Simulation summary

At the WC level, Ta_{Zr} (site 2 of 3) in S3Zr2 (P-31c) (1 out of 16) shows an electronic DOS in a window of about ±0.4 eV centered on the Fermi energy of 0.470 states/eV per atom. According to TM, 4Hb-TaS2 (P63/mmc) has an electronic DOS in a window of about ±0.4 eV centered on the Fermi energy of 0.517 states/eV per atom. At the HSE12s level, Cd substituting for W in delta-WN (P-6m2) (1 in 18) shows an electronic DOS in a window of about ±0.4 eV centered on the Fermi energy of 0.303 states/eV per atom. At the HSE06 level, Ni substituting for Ir in LaTa2Ir2 (I4/mmm) (25% Ni) shows an electronic DOS in a window of about ±0.4 eV centered on the Fermi energy of 0.524 states/eV per atom. According to r²SCAN, Ga substituting for Co in MnCo2Sn (Fm-3m) (6.25% Ga) has an electronic DOS in a window of about ±0.4 eV centered on the Fermi energy of 0.382 states/eV per atom, a DOS spin polarization near E_F of 13.97 %, a total spin moment per cell of 44.21 Bohr magnetons and a largest local magnetic moment (spin contribution) of 3.560 Bohr magnetons. At the r2SCAN+SOC level, Au_{Pd} in A15 PdV3 (Pm-3n) (1 out of 8) shows an electronic DOS in a window of about ±0.4 eV centered on the Fermi energy of 1.274 states/eV per atom. At the PBEsol level, RbHg (P-1) shows an electronic DOS in a window of about ±0.4 eV centered on the Fermi energy of 0.546 states/eV per atom. According to r2SCAN+D3(BJ)-ATM, Bi_{Te} in Ag2GeTe4Zn (I-42m) (1 out of 16) has an electronic DOS in a window of about ±0.4 eV centered on the Fermi energy of 0.209 states/eV per atom. At the HSE06 level, La_{Ba} (5-fold site) in Al5Ba5Si (P-6m2) (1 out of 15) shows an electronic DOS in a window of about ±0.4 eV centered on the Fermi energy of 0.301 states/eV per atom. According to rVV10, Ru_{Rh} (next to 6 Al and 3 U) in AlRhU (P-62m) (doped with 16.7% ruthenium) has an electronic DOS in a window of about ±0.4 eV centered on the Fermi energy of 1.549 states/eV per atom, a DOS spin polarization near E_F of 47.22 %, a total spin moment per cell of 11.26 Bohr magnetons and a largest local magnetic moment (spin contribution) of 1.793 Bohr magnetons. At the HSE06 level, Ni_{Si} in ScSi4TiZr4 (P4/m) (1 out of 16) shows an electronic DOS in a window of about ±0.4 eV centered on the Fermi energy of 0.638 states/eV per atom. According to r2SCAN+SOC, Ti_{Zr} in Al3Zn3Zr2 (Pmmm) (1 out of 8) has an electronic DOS in a window of about ±0.4 eV centered on the Fermi energy of 0.282 states/eV per atom.